| formula | symmetry | case | functional | remark | result | experiment |
|---|---|---|---|---|---|---|
| h-boron nitride | - | (0001) surface plane | r2SCAN+rVV10 | - | surface energy σ 0.20 J/m^2 | - |
| Y5Pd2Sb | I4/mcm | - | r²SCAN | - | cell volume per atom 25.7 Å³ per atom | - |
| Sm2Bi4O9 | P2 | - | r²SCAN | 4f moments left out | magnetic moment per atom 0.00 Bohr magnetons per atom | - |
| Ti4Sn3C2 | P-6m2 | - | r²SCAN | - | cell volume per atom 16.1 Å³ per atom | - |
| Ti3InN | Pm-3m | - | r2SCAN+rVV10 | - | D_calc 6.18 g cm⁻³; formation energy ΔE_cp relative to the most competing phases 27 meV/atom; atomization energy per atom 5.45 eV per atom; electronic density of states at the Fermi level N(E_F) 0.45 per eV per atom | density 6.15 g/cm³ (cubic, X-ray density) |
| CaSn3 | Pm-3m | (211) surface plane | r2SCAN+rVV10 | - | WF 3.70 eV | - |
| MgAl2SiO6 | R3 | - | r²SCAN | - | cell volume per atom 8.5 Å³ per atom | - |
| LiRuGe | Cmcm | - | r²SCAN | - | formation energy ΔE_cp relative to the most competing phases 15 meV/atom; electronic density of states at the Fermi level N(E_F) 0.32 per eV per atom | - |